Crystal & Space group & Case & Method & Remark & Result \\
\hline
barium gallium germanide (BaGaGe) & P6$_3$/mmc & r2SCAN-relaxed structure & r2SCAN + SOC + Boltzmann transport with a constant mean free path & the same calculation in r2SCAN missed its lab check & Hall carrier concentration n$_H$ at 295 K (from the magnitude of the mean R$_H$) 1.96 ×10²² cm⁻³; Hall mobility per nm of mean free path at 295 K 1.27 cm² V⁻¹ s⁻¹ \\
isolated neutral Ge–Rb diatomic system & - & state: lowest found, energy reference: free atoms & scalar-relativistic CCSD(T) & not checked against measurements & interatomic potential at 1.5 Å 21.85 eV; interatomic potential at 1.6 Å 15.25 eV; interatomic potential at 1.8 Å 7.566 eV; interatomic potential at 2 Å 3.758 eV; interatomic potential at 2.2 Å 1.782 eV; interatomic potential at 2.4 Å 0.262 eV \\
elementary step cyclo[C(CCH)CHCH(O)CHCH]* + O* -> cyclo[C(CC)CHCH(O)CHCH]* + OH* on the Ru(10$\bar{1}$1) surface & - & - & harmonic transition-state theory on optB88-vdW//rev-vdW-DF2 & the same calculation in rev-vdW-DF2 missed its lab check on barriers & log10 of the forward reaction rate per site in s⁻¹ at unit coverages and 200 °C -3.7; log10 of the forward reaction rate per site in s⁻¹ at unit coverages and 300 °C -0.7; log10 of the forward reaction rate per site in s⁻¹ at unit coverages and 400 °C 1.4; log10 of the backward rate constant in site⁻¹ s⁻¹ at 300 °C and unit coverages 3.4 \\
w-Al$_{0.67}$Sc$_{0.33}$N(0001) capacitor (Al(111) electrodes, shorted, V = 0) & - & 8 cation planes thick, ordered alloy with zigzag chains of the rarer cation, fcc Al strained to fit the film, abrupt single-domain model, with 1 N added for each outermost cation at its top interface, polarized away from the top interface & PBEsol with a finer k-mesh on r2SCAN+rVV10 geometries & the same calculation in HSE06 missed its lab check; an electrode reconstructed & conduction-band offset from the electrode Fermi level (P away from the interface) 1.22 eV; electron Schottky barrier height with polarization pointing toward the interface 0.80 eV; Φ$_p$ (P pointing away from the interface) 1.43 eV; p-type SBH (polarization into the interface) 1.85 eV \\
tetragonal BaTiO3 & P4mm & Ta on Ba's site & r2SCAN with HSE06 band edges + a polaron self-interaction correction & the perfect host is probably unstable at 0 K; spin-orbit coupling matters here, and is left out; less sure for a partly filled d or f shell; the host's gap is unsure & (+2/+3) defect level above the top of the valence band 3.18 eV; (+2/+3) defect level below the bottom of the conduction band 0.12 eV \\
Ge & Fd$\bar{3}$m & O_Ge at the (111) extrinsic stacking fault, q = 0 & r2SCAN (VASP) & - & QTAIM charge of O in the site adjacent to the fault plane -1.2 e; minimum O–Ge separation for the site nearest the fault plane 1.860 Å; off-center displacement of O at the site closest to the fault plane 0.92 Å; QTAIM charge of O at a site remote from the fault -1.2 e; minimum O–Ge distance far from the fault plane 1.855 Å; off-site shift Δr(O) at a site remote from the fault 0.96 Å \\
SiF$_2$* dissociation into SiF* and F* on the Si-terminated C49-TiSi$_2$(021) surface (a < c < b) & - & - & rev-vdW-DF2 & not checked against measurements & energy of reaction with all species adsorbed separately -0.11 eV \\
2H-WS$_2$ & P6$_3$/mmc & Te-for-S substitution, atoms exchanged with reservoirs of the pure elements & rev-vdW-DF2 with HSE06 band edges & not converged with the cell's size; not checked against measurements & defect formation enthalpy with the Fermi energy at midgap 1.46 eV; ground-state defect charge for E$_F$ − E$_V$ = E$_g$/2 0.00 e \\